r2SCAN run on (010)-oriented MoSi3C4 surface (Cm, #8), 4.6 Å slab finished: nearest-neighbor distance averaged over all atoms = 1.837 Å, film thickness (nucleus to nucleus) = 3.244 Å, minimum interatomic distance = 1.779 Å
rVV10 run on Zr2Pd3Te10 (P-1), neutral Te vacancy (site 3 of 5), 30-atom cell finished: avg. 1NN radial relaxation around the defect (+ outward, − inward) = 0.203 Å, maximum host-atom displacement = 0.271 Å
r2SCAN+rVV10 run on (110)-oriented Ru4CoAl5 surface (P4/mmm, #123), 6.3 Å slab finished: work function Φ = 4.86 eV
r2SCAN run on wolframite-type iron(III) vanadate (P2/c, #13), neutral Va_Fe, pure-element reservoirs, 24-atom supercell (remark: not the ground state) finished: defect formation enthalpy ΔHf = 6.27 eV